1. cubic BaCl2 (space group #225), n-type carriers: HSE06+SOC (S²σ/τ)_max at T = 300 K 14 ×10¹⁰ W/(m K² s), (S²σ/τ)_max at T = 600 K 36 ×10¹⁰ W/(m K² s), (S²σ/τ)_max at T = 900 K 55 ×10¹⁰ W/(m K² s)
2. ordered HgTe0.25Se0.25S0.5 (space group #121): r²SCAN+rVV10 (remark: has imaginary modes; without LO-TO splitting) highest phonon wavenumber at q = 0 (without LO–TO splitting) 255 cm⁻¹
3. Pr3Si2O8Cl (space group #15): r²SCAN mean onsite force constant of the praseodymium atoms 194 N/m, mean onsite force constant of the silicon atoms 761 N/m, mean onsite force constant of the oxygen atoms 272 N/m, mean onsite force constant of the chlorine atoms 69 N/m
4. ZrSrTeO6 (space group #163), n-type carriers: r²SCAN+SOC S (900 K, doping 1e+18 cm⁻³) -671 uV/K, S (900 K, doping 1e+19 cm⁻³) -473 uV/K, S (900 K, doping 1e+20 cm⁻³) -278 uV/K, S (900 K, doping 1e+21 cm⁻³) -98 uV/K